{"formula": "alpha-cristobalite SiO2 (101) surface, single silanol coverage 4.9 /nm²", "case": "reaction O-Co(iPr-amd)* + N2H4 → O-Co(NHNH2)* + HiPr-amd (co-reactant's ligand exchange; following O-H* + Co(iPr-amd)2 → O-Co(iPr-amd)* + HiPr-amd; the grafted Co is bonded to one O and one OH of the surface; iPr-amd = N,N'-diisopropylacetamidinato), 1.63 nm² simulation cell", "xc": "rev-vdW-DF2//r2SCAN+rVV10", "remark": "r2SCAN+rVV10 missed its lab check on barriers; the reference surface isn't in its lowest form; the reference surface relaxed to a lower form", "activation energy from the adsorbed state [eV]": 0.32, "E_TS relative to separated reactants [eV]": -0.93, "activation energy of the reverse reaction starting from the adsorbed products [eV]": 0.28, "overall activation energy, largest rise from any state to a later one, with desorption included [eV]": 1.61}